Calculated properties

Within r2SCAN meta-GGA, tetragonal BaCu3O4 [#123] is found to have a maximum spin polarization of the current over all directions of 0.0 %, a maximal altermagnetic spin-splitting energy of 0.00 eV and an avg. altermagnetic splitting ΔE_avg of 0.000 eV. Within r2SCAN meta-GGA, vesignieite BaCu3H2O10V2 [#12] is found to have a maximum spin polarization of the current over all directions of 0.0 %, a maximal altermagnetic spin-splitting energy of 0.00 eV and an avg. altermagnetic splitting ΔE_avg of 0.000 eV. orthorhombic Cs2O3V [#63] was studied in r2SCAN+U, where its maximum spin polarization of the current over all directions equals 0.0 %, its maximal altermagnetic spin-splitting energy equals 0.00 eV and its avg. altermagnetic splitting ΔE_avg equals 0.000 eV. CsWCl6 [C2/c] was studied in r2SCAN+U, where its maximum spin polarization of the current over all directions equals 0.0 %, its maximal altermagnetic spin-splitting energy equals 0.00 eV, its avg. altermagnetic splitting ΔE_avg equals 0.000 eV and its stabilization energy of the best altermagnetic state over the best non-altermagnetic state equals -0.3 meV per magnetic atom. orthorhombic La4LiO8Rh [#65] was studied in r2SCAN meta-GGA, where its maximum spin polarization of the current over all directions equals 0.0 %, its maximal altermagnetic spin-splitting energy equals 0.00 eV and its avg. altermagnetic splitting ΔE_avg equals 0.000 eV. Within r2SCAN meta-GGA, GdMnGe [Pnma] is found to have a maximum spin polarization of the current over all directions of 0.0 %, a maximal altermagnetic spin-splitting energy of 0.00 eV, an avg. altermagnetic splitting ΔE_avg of 0.000 eV and a stabilization energy of the best altermagnetic state over the best non-altermagnetic state of -30.1 meV per magnetic atom. Within r2SCAN meta-GGA, LiLa2RhO6 [P21/c] is found to have a maximum spin polarization of the current over all directions of 0.0 %, a maximal altermagnetic spin-splitting energy of 0.00 eV, an avg. altermagnetic splitting ΔE_avg of 0.000 eV and a stabilization energy of the best altermagnetic state over the best non-altermagnetic state of -29.5 meV per magnetic atom. orthorhombic Cl4Re [#64] was studied in r2SCAN+rVV10, where its maximum spin polarization of the current over all directions equals 0.0 %, its maximal altermagnetic spin-splitting energy equals 0.00 eV, its avg. altermagnetic splitting ΔE_avg equals 0.000 eV and its stabilization energy of the best altermagnetic state over the best non-altermagnetic state equals -1.6 meV per magnetic atom.